DFT results

PBEsol on r2SCAN geometries run on Re at an Ru site in a-Ru72B28, mean over sites (remark: not checked against measurements; a learned potential made the glass; sites were chosen for an easy hop of the host's atom) finished: impurity–vacancy binding energy with a neighboring V_Ru (positive values mean attraction) = -0.06 eV, activation barrier for a jump into an adjacent vacant Ru site = 0.82 eV